Calculated properties

ωB97X-D3(BJ) run on gas-phase reaction HfCl4 + Si(OH)(OSiH3)3 → Hf(OH)Cl3 + SiCl(OSiH3)3, second reactant: a molecular model of a lone silanol; surface modeled: silica finished: reaction entropy at 298 K and 1 bar = 10.5 J/(mol K)
ωB97X-D3(BJ) run on gas-phase abstraction from Sn(CH3)4 by CF3 to form Sn(CH2)(CH3)3 and CHF3 finished: reaction entropy at 298 K and 1 bar = 29.4 J/(mol K), zero-point contribution to the reaction enthalpy = -1.7 kJ/mol
ωB97X-D3(BJ) run on insertion reaction SiH2I2 + SiHCl → SiH2ISiHClI in the gas phase finished: reaction entropy at 298 K and 1 bar = -159.9 J/(mol K), zero-point contribution to the reaction enthalpy = 9.5 kJ/mol
ωB97X-D3(BJ) run on gas-phase reaction Zr(N(CH3)2)4 + SiH3NHSiH3 → Zr(N(SiH3)2)(N(CH3)2)3 + HN(CH3)2, second reactant: a molecular model of an imide bridge; surface modeled: silicon nitride finished: reaction entropy at 298 K and 1 bar = -13.9 J/(mol K)
ωB97X-D3(BJ) run on gas-phase proton-transfer reaction Nb(CH3O)5 + N2H4 → Nb(NH2NH)(CH3O)4 + CH3OH finished: reaction entropy at 298 K and 1 bar = -11.0 J/(mol K), zero-point contribution to the reaction enthalpy = -1.4 kJ/mol
ωB97X-D3(BJ) run on ligand exchange Hf(N(CH3)2)4 + SiH2I2 → Hf(N(CH3)2)3I + SiH2IN(CH3)2 in the gas phase finished: reaction entropy at 298 K and 1 bar = -10.2 J/(mol K), zero-point contribution to the reaction enthalpy = 8.2 kJ/mol
ωB97X-D3(BJ) run on gas-phase ligand exchange between MoH2Cl3 and AlH3 to form MoH3Cl2 and AlH2Cl finished: reaction entropy at 298 K and 1 bar = 2.3 J/(mol K), zero-point contribution to the reaction enthalpy = 7.5 kJ/mol
ωB97X-D3(BJ) run on gas-phase proton-transfer reaction In(CH3O)F2 + CH3OH → In(CH3O)2F + HF finished: reaction entropy at 298 K and 1 bar = -24.1 J/(mol K), zero-point contribution to the reaction enthalpy = -6.7 kJ/mol